## vapor-phase conversion of Ir(CH₂CHCH₂)(CO)₃ and N₂O to IrO(CH₂CHCH₂)(CO)₃ and N₂ via oxygen transfer
ωB97X-D3(BJ) results
remark: a species has a lower, rearranged form
Ir–O internuclear separation for the new bond in the first-listed product: 1.83 Å
Mayer bond order between the newly bonded Ir and O atoms in the first product: 1.37
partial atomic charge (Hirshfeld) on Ir in product 1: 0.20 e